Simulation summary

| compound | space group | case | method | remark | result | measured |
|---|---|---|---|---|---|---|
| AgS2Y | - | (001)-oriented film, film thickness ~12 Å, plane indexed on the ordered lattice | HISS | - | ionization energy 6.33 eV | - |
| β-CNb2 (10-10) | - | 6.2 Å thick film | r²SCAN | - | D(E) averaged from about 0.2 eV below to about 0.2 eV above E_F 0.496 states/eV per atom | - |
| ZnSe | R3m | (11-20) surface, 4.0 Å film | optB88-vdW | - | ionization energy 6.01 eV | ZnSe (F-43m): ionisation energy = 6.7 eV (sum of band gap and electron affinity) |
| Ru3Ti5 (110) | P4/mmm | 10.8 Å thick film | LDA | doubtful: it includes the strain energy of another functional's geometry | surface energy γ 2.67 J/m2 | - |
| N3P5Sn4 | R3 | - | r²SCAN | - | atomic volume 17.0 Å³/atom | - |
| GdGePd2Si | Cmcm | - | r²SCAN | - | bulk modulus B_0 128 GPa | - |
| AuP8Pd3 | R-3 | neutral interstitial boron atom, 24-atom supercell, referenced to the pure elements | r²SCAN | - | energy of formation 2.42 eV | - |
| SbScSe (110) | P4/nmm | 10.7 Å thick film | r2SCAN+rVV10 | doubtful | WF 3.71 eV | - |